Calculated properties

- L12 titanium trialuminide (#221), Ge incorporated on the Al sublattice, on 1 of 24 sublattice sites: BLYP (remark: doubtful: it includes the strain energy of another functional's geometry) energy of substitution 0.96 eV